Calculated properties

| formula | space group | case | functional | remark | result |
|---|---|---|---|---|---|
| Ir1 Sn1 | P-3m1 | W(Sn), 1 out of 18 | r2SCAN meta-GGA | - | ΔE_sub 1.1 eV |
| kotoite-type Mn3B2O6 | - | - | DD-r2SCANH | not the ground state | theoretical largest energy gap near the Fermi level 4.538 eV; theoretical highest occupied to lowest unoccupied eigenvalue gap 4.538 eV; largest single-site spin moment (m_max) 4.486 μ_B |
| LaCoO3 | R-3c | neutral La vacancy, 40-atom cell, from the pure elements | GGA-PBEsol | - | defect formation energy 8.8 eV |
| As1 Bi1 Se1 | Pnma | Te(As), 1 out of 8 | GGA-PBEsol | - | D(E) averaged from about 0.4 eV below to about 0.4 eV above EF 0.247 states/eV per atom |
| FeCo3Pd3 | Imm2 | (010) surface, 5.3 Å film | GGA-PBEsol | - | surface energy per unit area 2.4 J m-2 |
| Fe1 Nb6 Sn2 | P31m | Sb(Sn), 1 out of 6 | AM05 | - | D(E) averaged from about 0.4 eV below to about 0.4 eV above EF 0.787 states/eV per atom |
| In2GaAl2P3Sb2 | C2 | - | N12-SX | - | theoretical band-gap energy 1.5 eV |
| Mg1 Mo1 Pd6 | P4/mmm | Va(Pd)^{0} (next to 2 Mg, 2 Mo and 8 Pd), 32 atoms per supercell | HISS | - | D(E) averaged from about 0.4 eV below to about 0.4 eV above EF 0.273 states/eV per atom |